| Formula | Symmetry | Method | Remark | Lowest optical phonon frequency at Γ (imaginary shown as negative) [cm⁻¹] |
|---|---|---|---|---|
| Be12Pt | No. 139 | DFT (LDA) | doubtful | 140.8 |